Computed values

[ωB97M-V//ωB97X-D3(BJ)] gas-phase ion-pair formation e⁻ + TiCl3(dmae) → TiCl3⁻ + dmae⁺ (rearranged) + e⁻, dmae: 2-dimethylaminoethoxo (remark: not checked against measurements; far from the other functionals): thermochemical threshold energy at 0 K = 6.74 eV
[PBE0-D3(BJ)//ωB97X-D3(BJ)] the gas-phase dissociative electron attachment e⁻ + SbCl3(NHMe2) → SbCl2(NHMe2)⁻ + Cl (remark: not checked against measurements): thermochemical threshold energy at 0 K = 1.70 eV
[r2SCAN-D4//ωB97X-D3(BJ)] gas-phase dissociative ionization e⁻ + RuH(hfac)(CO)2 → RuH(hfac)(CO) + CO⁺ + 2 e⁻, hfac: hexafluoroacetylacetonato (remark: not checked against measurements): thermochemical threshold energy at 0 K = 16.45 eV
[PBE0-D3(BJ)//ωB97X-D3(BJ)] gas-phase dissociative ionization e⁻ + Ge(Me-amd)2 → Ge(Me-amd)⁺ + Me-amd + 2 e⁻, Me-amd: N,N'-dimethylacetamidinato (remark: not checked against measurements): thermochemical threshold energy at 0 K = 8.68 eV
[PBE0-D3(BJ)//ωB97X-D3(BJ)] loss of F⁻ from TaF4(NiPr2) on gas-phase electron attachment to leave neutral TaF3(NiPr2) (remark: not checked against measurements): thermochemical threshold energy at 0 K = 2.64 eV
[B2GP-PLYP-D3(BJ)//ωB97X-D3(BJ)] the gas-phase ion-pair formation e⁻ + GaH2(hmds) → GaH(hmds)⁺ + H⁻ + e⁻, hmds: bis(trimethylsilyl)amido (remark: not checked against measurements): thermochemical threshold energy at 0 K = 8.63 eV
[PBE0-D3(BJ)//ωB97X-D3(BJ)] gas-phase dissociative ionization e⁻ + GaMe2(iPr-amd) → GaMe(iPr-amd) + CH3⁺ + 2 e⁻, iPr-amd: N,N'-diisopropylacetamidinato (remark: not checked against measurements): thermochemical threshold energy at 0 K = 13.23 eV
[r2SCAN-D4//ωB97X-D3(BJ)] gas-phase ion-pair formation e⁻ + SbH(iPr)2 → Sb(iPr)2⁺ + H⁻ + e⁻ (remark: not checked against measurements): thermochemical threshold energy at 0 K = 9.17 eV